Relaxed structures from a DFT study of Al on Ge's site at the 90° Shockley partial in Ge (Fd-3m)

They can include metastable forms and reference structures, such as a clean host or a free molecule. Learned potentials proposed many of the starting structures, and made any amorphous part.

The defect in the dipole's cell (AlGe575, charge -1), relaxed in r2SCAN:
576
Lattice="19.6666 -19.7399 -0.006 21.9507 19.7399 -0.0039 0 0 16.0607" pbc="T T T"
Ge 17.184 -13.558 0.05
Ge 24.105 -13.557 0.039
Ge 19.496 -12.735 0.038
Ge 26.371 -12.687 0.028
Ge 12.454 -10.282 0.036
Ge 19.464 -10.273 -0.007
Ge 14.793 -9.448 -0.001
Ge 32.074 6.045 0.049
Ge 27.411 9.463 -0.005
Ge 22.745 10.285 -0.006
Ge 29.752 10.293 0.033
Ge 15.835 12.699 0.031
Ge 22.709 12.747 0.039
Ge 18.101 13.571 0.042
Ge 25.021 13.57 0.049
Ge 21.935 -16.854 0.102
Ge 17.286 -16.019 0.094
Ge 7.798 -6.943 0.056
Ge 10.13 -6.038 0.05
Ge 10.118 -3.516 0.072
Ge 33.175 -3.029 0.101
Ge 5.273 -2.867 0.116
Ge 36.93 2.878 0.11
Ge 9.039 3.029 0.116
Ge 32.08 3.521 0.071
Ge 4.538 3.73 0.101
Ge 34.405 6.953 0.052
Ge 17.999 16.024 0.099
Ge 24.916 16.031 0.095
Ge 20.269 16.867 0.104
Ge 39.62 -0.411 0.196
Ge 2.582 0.425 0.204
Ge 4.937 -0.407 0.27
Ge 37.264 0.417 0.265
Ge 32.728 -0.653 0.523
Ge 9.485 0.651 0.549
Ge 30.404 -0.611 1.49
Ge 11.861 0.667 1.491
Ge 29.91 -2.997 1.842
Ge 16.448 -0.414 1.762
Ge 23.395 -0.401 1.814
Ge 18.808 0.414 1.824
Ge 25.755 0.408 1.781
Ge 29.775 -10.223 1.934
Ge 32.086 -7.089 1.931
Ge 25.235 -6.982 1.938
Ge 20.665 -6.16 1.94
Ge 27.534 -6.169 1.915
Ge 20.778 -3.698 1.897
Ge 27.6 -3.729 1.88
Ge 13.73 -3.627 1.897
Ge 16.134 -2.862 1.89
Ge 23.11 -2.854 1.887
Ge 19.102 2.866 1.887
Ge 26.091 2.862 1.893
Ge 12.307 3.049 1.862
Ge 28.499 3.644 1.922
Ge 21.437 3.708 1.898
Ge 14.621 3.754 1.875
Ge 14.679 6.193 1.918
Ge 21.545 6.17 1.941
Ge 16.98 6.997 1.94
Ge 10.12 7.102 1.935
Ge 12.433 10.237 1.94
Ge 22.956 -12.728 2.04
Ge 15.971 -10.271 2.011
Ge 22.919 -10.272 1.993
Ge 18.3 -9.453 1.995
Ge 11.288 -9.419 2.044
Ge 25.21 -9.427 1.979
Ge 18.336 -6.987 1.951
Ge 11.303 -6.909 2.045
Ge 34.358 -6.247 2.039
Ge 13.663 -6.112 1.959
Ge 28.542 6.126 1.951
Ge 7.85 6.258 2.047
Ge 30.903 6.924 2.043
Ge 23.876 6.996 1.952
Ge 17 9.443 1.983
Ge 30.919 9.432 2.04
Ge 23.907 9.463 1.996
Ge 19.29 10.287 1.995
Ge 26.237 10.283 2.01
Ge 19.25 12.743 2.043
Ge 18.478 -16.846 2.11
Ge 20.769 -16.017 2.1
Ge 13.668 -13.587 2.069
Ge 20.663 -13.56 2.052
Ge 15.993 -12.745 2.051
Ge 6.586 -6.144 2.07
Ge 34.297 -3.817 2.102
Ge 6.505 -3.669 2.109
Ge 36.517 -2.881 2.111
Ge 8.824 -2.767 2.12
Ge 33.371 2.772 2.121
Ge 5.686 2.897 2.12
Ge 35.69 3.674 2.102
Ge 7.909 3.826 2.111
Ge 26.21 12.756 2.05
Ge 21.543 13.573 2.053
Ge 21.434 16.03 2.103
Ge 23.725 16.86 2.111
Ge 1.468 -0.416 2.205
Ge 40.736 0.429 2.196
Ge 36.147 -0.429 2.297
Ge 6.048 0.445 2.301
Ge 8.428 -0.324 2.486
Ge 33.759 0.321 2.483
Al 29.307 0.335 3.55
Ge 12.928 -0.311 3.574
Ge 26.915 -0.418 3.745
Ge 15.327 0.425 3.744
Ge 19.93 -0.416 3.837
Ge 22.284 0.426 3.836
Ge 28.629 -9.439 3.944
Ge 28.631 -7.02 3.926
Ge 30.944 -6.311 3.923
Ge 24.113 -6.146 3.94
Ge 30.94 -3.909 3.879
Ge 17.286 -3.695 3.904
Ge 24.223 -3.691 3.897
Ge 19.646 -2.871 3.901
Ge 12.559 -2.76 3.897
Ge 26.528 -2.845 3.872
Ge 29.677 2.768 3.916
Ge 15.671 2.871 3.874
Ge 22.573 2.881 3.901
Ge 17.99 3.696 3.898
Ge 24.935 3.703 3.903
Ge 11.257 3.933 3.895
Ge 18.093 6.155 3.942
Ge 11.262 6.334 3.931
Ge 13.578 7.035 3.93
Ge 13.579 9.454 3.949
Ge 26.371 -12.687 4.042
Ge 19.463 -10.274 4.008
Ge 26.34 -10.253 3.991
Ge 14.797 -9.441 4.014
Ge 21.773 -9.446 3.995
Ge 14.828 -6.959 3.971
Ge 21.805 -6.986 3.953
Ge 17.181 -6.161 3.954
Ge 25.033 6.17 3.953
Ge 20.404 6.995 3.953
Ge 27.386 6.974 3.969
Ge 20.434 9.456 3.997
Ge 27.413 9.458 4.012
Ge 15.869 10.266 3.996
Ge 22.745 10.285 4.009
Ge 29.753 10.292 4.048
Ge 15.834 12.699 4.047
Ge 21.935 -16.854 4.117
Ge 17.285 -16.019 4.109
Ge 17.184 -13.558 4.065
Ge 24.105 -13.557 4.054
Ge 19.495 -12.736 4.053
Ge 12.46 -10.272 4.051
Ge 7.798 -6.944 4.072
Ge 10.13 -6.039 4.066
Ge 10.119 -3.516 4.087
Ge 33.163 -3.015 4.118
Ge 5.273 -2.867 4.131
Ge 36.929 2.879 4.123
Ge 9.039 3.029 4.131
Ge 32.08 3.559 4.081
Ge 4.538 3.73 4.116
Ge 32.089 6.066 4.062
Ge 34.413 6.968 4.066
Ge 22.709 12.747 4.054
Ge 18.1 13.572 4.057
Ge 25.021 13.57 4.064
Ge 17.998 16.025 4.114
Ge 24.916 16.031 4.11
Ge 20.268 16.867 4.119
Ge 39.622 -0.411 4.211
Ge 2.582 0.425 4.219
Ge 4.937 -0.407 4.285
Ge 37.267 0.419 4.277
Ge 32.687 -0.647 4.566
Ge 9.485 0.651 4.564
Ge 30.295 -0.68 5.5
Ge 11.861 0.667 5.506
Ge 16.448 -0.413 5.777
Ge 23.401 -0.4 5.843
Ge 18.808 0.414 5.839
Ge 25.76 0.41 5.755
Ge 29.775 -10.223 5.949
Ge 32.084 -7.086 5.942
Ge 27.529 -6.177 5.929
Ge 20.779 -3.697 5.913
Ge 27.593 -3.739 5.88
Ge 13.73 -3.627 5.913
Ge 29.913 -3.047 5.888
Ge 16.134 -2.862 5.905
Ge 23.111 -2.854 5.899
Ge 19.102 2.866 5.902
Ge 26.09 2.864 5.9
Ge 12.307 3.049 5.877
Ge 21.436 3.708 5.911
Ge 28.492 3.656 5.897
Ge 14.621 3.754 5.891
Ge 14.679 6.193 5.932
Ge 15.972 -10.269 6.026
Ge 22.918 -10.274 6.008
Ge 18.301 -9.452 6.011
Ge 25.208 -9.431 5.995
Ge 18.337 -6.986 5.967
Ge 25.23 -6.986 5.952
Ge 20.666 -6.159 5.955
Ge 13.663 -6.112 5.974
Ge 28.541 6.132 5.98
Ge 21.545 6.17 5.955
Ge 16.98 6.997 5.955
Ge 23.876 6.997 5.965
Ge 10.12 7.103 5.95
Ge 17 9.443 5.998
Ge 23.907 9.463 6.011
Ge 12.432 10.239 5.953
Ge 19.29 10.287 6.01
Ge 26.237 10.283 6.024
Ge 18.478 -16.847 6.125
Ge 20.769 -16.017 6.115
Ge 13.671 -13.583 6.082
Ge 20.662 -13.56 6.067
Ge 15.995 -12.743 6.067
Ge 22.955 -12.73 6.055
Ge 11.288 -9.418 6.06
Ge 11.304 -6.909 6.061
Ge 34.356 -6.243 6.054
Ge 6.586 -6.144 6.085
Ge 34.292 -3.811 6.113
Ge 6.505 -3.669 6.125
Ge 36.514 -2.88 6.125
Ge 8.824 -2.767 6.135
Ge 33.376 2.787 6.121
Ge 5.686 2.897 6.135
Ge 35.696 3.68 6.117
Ge 7.909 3.826 6.126
Ge 7.85 6.258 6.062
Ge 30.904 6.925 6.056
Ge 30.92 9.433 6.058
Ge 19.25 12.743 6.057
Ge 26.21 12.756 6.065
Ge 21.544 13.573 6.068
Ge 21.434 16.03 6.118
Ge 23.726 16.86 6.126
Ge 1.468 -0.416 6.22
Ge 40.737 0.429 6.212
Ge 36.154 -0.426 6.309
Ge 6.048 0.445 6.316
Ge 8.428 -0.324 6.501
Ge 33.771 0.339 6.479
Ge 12.928 -0.31 7.589
Ge 29.291 0.306 7.582
Ge 26.882 -0.409 7.749
Ge 15.327 0.425 7.76
Ge 28.63 -7.024 7.94
Ge 30.948 -6.334 7.948
Ge 30.95 -3.937 7.914
Ge 17.283 -3.697 7.92
Ge 24.225 -3.683 7.91
Ge 19.643 -2.872 7.916
Ge 26.544 -2.857 7.882
Ge 12.559 -2.76 7.912
Ge 19.925 -0.417 7.855
Ge 22.276 0.428 7.852
Ge 29.643 2.765 7.9
Ge 15.671 2.871 7.889
Ge 22.57 2.882 7.915
Ge 17.99 3.696 7.913
Ge 24.934 3.704 7.91
Ge 11.257 3.933 7.91
Ge 11.262 6.335 7.946
Ge 13.578 7.036 7.944
Ge 19.464 -10.273 8.024
Ge 26.339 -10.254 8.007
Ge 14.794 -9.447 8.029
Ge 21.775 -9.444 8.011
Ge 28.629 -9.442 7.959
Ge 14.825 -6.963 7.986
Ge 21.808 -6.983 7.968
Ge 17.179 -6.163 7.969
Ge 24.118 -6.142 7.955
Ge 18.093 6.155 7.957
Ge 25.031 6.172 7.968
Ge 20.404 6.995 7.968
Ge 27.382 6.983 7.987
Ge 13.579 9.455 7.963
Ge 20.434 9.456 8.012
Ge 27.411 9.464 8.031
Ge 15.869 10.266 8.01
Ge 22.745 10.285 8.024
Ge 21.935 -16.854 8.132
Ge 17.287 -16.018 8.124
Ge 17.185 -13.557 8.08
Ge 24.104 -13.557 8.069
Ge 19.497 -12.735 8.068
Ge 26.371 -12.688 8.058
Ge 12.455 -10.281 8.066
Ge 7.798 -6.942 8.088
Ge 10.13 -6.038 8.081
Ge 10.119 -3.516 8.103
Ge 33.163 -3.016 8.134
Ge 5.273 -2.867 8.146
Ge 36.931 2.88 8.138
Ge 9.039 3.03 8.146
Ge 32.083 3.524 8.095
Ge 4.538 3.73 8.132
Ge 32.075 6.048 8.076
Ge 34.407 6.954 8.081
Ge 29.752 10.294 8.064
Ge 15.834 12.7 8.06
Ge 22.71 12.747 8.069
Ge 18.101 13.571 8.071
Ge 25.021 13.57 8.079
Ge 17.998 16.025 8.126
Ge 24.917 16.031 8.125
Ge 20.269 16.867 8.134
Ge 39.624 -0.411 8.227
Ge 2.583 0.425 8.234
Ge 4.938 -0.407 8.3
Ge 37.269 0.42 8.292
Ge 32.715 -0.635 8.561
Ge 9.485 0.652 8.579
Ge 30.341 -0.653 9.522
Ge 11.86 0.668 9.521
Ge 16.446 -0.414 9.793
Ge 25.762 0.422 9.785
Ge 27.532 -6.18 9.944
Ge 20.778 -3.697 9.928
Ge 27.589 -3.74 9.901
Ge 13.729 -3.628 9.928
Ge 29.904 -3.038 9.891
Ge 16.132 -2.863 9.921
Ge 23.112 -2.855 9.915
Ge 23.4 -0.402 9.852
Ge 18.806 0.414 9.855
Ge 19.102 2.866 9.917
Ge 26.077 2.872 9.917
Ge 12.307 3.049 9.893
Ge 28.482 3.636 9.92
Ge 21.436 3.709 9.927
Ge 14.621 3.754 9.905
Ge 14.679 6.193 9.947
Ge 15.971 -10.271 10.041
Ge 22.919 -10.273 10.023
Ge 29.776 -10.224 9.964
Ge 18.301 -9.452 10.026
Ge 25.209 -9.43 10.01
Ge 32.09 -7.097 9.964
Ge 18.336 -6.987 9.982
Ge 25.231 -6.985 9.968
Ge 20.666 -6.16 9.971
Ge 13.662 -6.113 9.989
Ge 28.543 6.123 9.986
Ge 21.544 6.172 9.971
Ge 16.98 6.997 9.97
Ge 23.875 6.997 9.98
Ge 10.12 7.102 9.966
Ge 17 9.442 10.012
Ge 23.907 9.463 10.026
Ge 12.435 10.231 9.972
Ge 19.291 10.287 10.024
Ge 26.235 10.286 10.042
Ge 18.479 -16.846 10.14
Ge 20.77 -16.017 10.131
Ge 13.669 -13.586 10.098
Ge 20.663 -13.56 10.082
Ge 15.994 -12.744 10.082
Ge 22.956 -12.729 10.071
Ge 11.287 -9.421 10.075
Ge 11.303 -6.911 10.076
Ge 34.358 -6.244 10.068
Ge 6.585 -6.143 10.1
Ge 34.295 -3.811 10.129
Ge 6.505 -3.668 10.14
Ge 36.518 -2.883 10.141
Ge 33.379 2.776 10.142
Ge 35.698 3.678 10.132
Ge 7.909 3.826 10.142
Ge 7.85 6.257 10.077
Ge 30.903 6.92 10.071
Ge 30.918 9.431 10.072
Ge 19.251 12.743 10.072
Ge 26.21 12.758 10.082
Ge 21.544 13.573 10.083
Ge 21.435 16.03 10.132
Ge 23.726 16.86 10.141
Ge 8.824 -2.766 10.15
Ge 1.47 -0.415 10.235
Ge 40.739 0.43 10.227
Ge 5.686 2.897 10.15
Ge 36.157 -0.43 10.324
Ge 6.048 0.445 10.332
Ge 8.428 -0.323 10.516
Ge 33.774 0.331 10.502
Ge 12.926 -0.311 11.604
Ge 29.279 0.319 11.596
Ge 26.879 -0.411 11.772
Ge 15.323 0.426 11.774
Ge 30.949 -3.922 11.924
Ge 17.283 -3.697 11.935
Ge 24.223 -3.683 11.927
Ge 19.644 -2.872 11.931
Ge 26.542 -2.859 11.903
Ge 12.557 -2.76 11.927
Ge 19.928 -0.417 11.868
Ge 22.283 0.428 11.868
Ge 29.645 2.77 11.925
Ge 15.671 2.871 11.905
Ge 22.568 2.883 11.931
Ge 17.99 3.697 11.928
Ge 24.93 3.706 11.933
Ge 11.257 3.932 11.926
Ge 19.464 -10.273 12.039
Ge 26.34 -10.253 12.022
Ge 14.794 -9.448 12.045
Ge 21.775 -9.444 12.026
Ge 28.63 -9.442 11.975
Ge 14.825 -6.963 12.001
Ge 21.808 -6.983 11.983
Ge 28.631 -7.023 11.957
Ge 30.948 -6.323 11.956
Ge 17.179 -6.163 11.984
Ge 24.118 -6.143 11.971
Ge 18.093 6.156 11.972
Ge 25.03 6.173 11.983
Ge 11.262 6.334 11.961
Ge 13.579 7.032 11.96
Ge 20.403 6.996 11.983
Ge 27.384 6.974 11.999
Ge 13.581 9.449 11.98
Ge 20.433 9.457 12.027
Ge 27.412 9.459 12.043
Ge 15.87 10.264 12.024
Ge 22.744 10.285 12.039
Ge 21.936 -16.854 12.147
Ge 17.287 -16.019 12.14
Ge 17.185 -13.557 12.095
Ge 24.105 -13.557 12.085
Ge 19.496 -12.735 12.083
Ge 26.372 -12.687 12.073
Ge 12.454 -10.282 12.081
Ge 7.798 -6.944 12.102
Ge 10.13 -6.04 12.096
Ge 10.118 -3.516 12.118
Ge 32.087 3.523 12.113
Ge 4.538 3.73 12.147
Ge 32.074 6.048 12.093
Ge 34.407 6.953 12.097
Ge 29.752 10.291 12.079
Ge 15.837 12.698 12.074
Ge 22.709 12.747 12.084
Ge 18.103 13.57 12.086
Ge 25.02 13.572 12.094
Ge 18.001 16.023 12.143
Ge 24.916 16.033 12.14
Ge 20.271 16.867 12.148
Ge 33.168 -3.018 12.152
Ge 5.273 -2.867 12.161
Ge 39.624 -0.411 12.24
Ge 2.583 0.425 12.25
Ge 36.931 2.879 12.155
Ge 9.039 3.029 12.161
Ge 4.938 -0.407 12.316
Ge 37.27 0.419 12.307
Ge 32.718 -0.639 12.582
Ge 9.485 0.652 12.595
Ge 30.339 -0.653 13.523
Ge 11.86 0.667 13.537
Ge 16.444 -0.413 13.806
Ge 25.768 0.422 13.814
Ge 20.778 -3.697 13.943
Ge 27.591 -3.739 13.922
Ge 13.729 -3.628 13.943
Ge 29.907 -3.037 13.908
Ge 16.132 -2.863 13.936
Ge 23.112 -2.854 13.933
Ge 23.404 -0.401 13.869
Ge 18.803 0.414 13.867
Ge 19.102 2.867 13.932
Ge 26.078 2.873 13.936
Ge 12.307 3.048 13.908
Ge 28.482 3.637 13.947
Ge 21.436 3.709 13.944
Ge 14.621 3.753 13.921
Ge 22.919 -10.273 14.039
Ge 29.776 -10.224 13.98
Ge 18.301 -9.452 14.041
Ge 25.21 -9.43 14.025
Ge 32.089 -7.094 13.974
Ge 18.336 -6.987 13.997
Ge 25.232 -6.984 13.984
Ge 20.666 -6.16 13.986
Ge 27.532 -6.179 13.961
Ge 13.662 -6.113 14.004
Ge 28.543 6.123 14.002
Ge 14.68 6.192 13.964
Ge 21.544 6.172 13.986
Ge 16.98 6.997 13.986
Ge 23.875 6.997 13.998
Ge 10.121 7.102 13.981
Ge 17 9.443 14.028
Ge 23.907 9.463 14.041
Ge 12.435 10.233 13.984
Ge 19.291 10.287 14.04
Ge 20.769 -16.017 14.146
Ge 13.668 -13.586 14.115
Ge 20.663 -13.56 14.097
Ge 15.994 -12.744 14.097
Ge 22.956 -12.729 14.086
Ge 15.971 -10.271 14.057
Ge 11.287 -9.422 14.09
Ge 11.303 -6.911 14.091
Ge 34.36 -6.25 14.081
Ge 6.585 -6.143 14.115
Ge 34.3 -3.821 14.144
Ge 35.698 3.678 14.148
Ge 7.85 6.258 14.093
Ge 30.903 6.919 14.089
Ge 30.918 9.43 14.087
Ge 26.235 10.285 14.054
Ge 19.251 12.743 14.088
Ge 26.21 12.758 14.095
Ge 21.544 13.573 14.098
Ge 21.435 16.03 14.148
Ge 18.478 -16.847 14.156
Ge 6.504 -3.668 14.155
Ge 36.52 -2.886 14.155
Ge 8.824 -2.766 14.165
Ge 40.736 0.429 14.243
Ge 33.379 2.775 14.164
Ge 5.687 2.897 14.166
Ge 7.909 3.826 14.157
Ge 23.726 16.86 14.157
Ge 1.468 -0.416 14.251
Ge 36.159 -0.433 14.337
Ge 6.048 0.445 14.347
Ge 8.428 -0.324 14.532
Ge 33.781 0.331 14.518
Ge 12.928 -0.31 15.619
Ge 29.3 0.302 15.613
Ge 26.888 -0.409 15.8
Ge 15.326 0.425 15.79
Ge 30.952 -3.925 15.941
Ge 17.283 -3.697 15.949
Ge 24.225 -3.683 15.944
Ge 19.643 -2.872 15.946
Ge 26.543 -2.856 15.922
Ge 12.558 -2.76 15.942
Ge 19.922 -0.417 15.879
Ge 22.273 0.428 15.879
Ge 29.64 2.762 15.948
Ge 15.671 2.87 15.92
Ge 22.571 2.882 15.947
Ge 17.99 3.696 15.944
Ge 11.257 3.933 15.941
Ge 26.34 -10.253 16.038
Ge 21.775 -9.443 16.041
Ge 28.629 -9.44 15.99
Ge 14.825 -6.963 16.016
Ge 21.808 -6.983 15.999
Ge 28.632 -7.021 15.974
Ge 30.949 -6.324 15.969
Ge 17.178 -6.164 15.999
Ge 24.119 -6.142 15.987
Ge 24.935 3.703 15.956
Ge 18.093 6.156 15.988
Ge 25.031 6.171 15.999
Ge 11.262 6.334 15.976
Ge 13.578 7.035 15.975
Ge 20.404 6.995 15.999
Ge 27.383 6.98 16.013
Ge 13.579 9.454 15.995
Ge 20.433 9.456 16.043
Ge 15.869 10.265 16.041
